First-principles data

At the GW (G0W0 from PBE) level, HfBa2O4 (I4/mmm, #139) (+1% biaxial strain in the (110) plane) shows a calculated E_gap of 4.7 eV.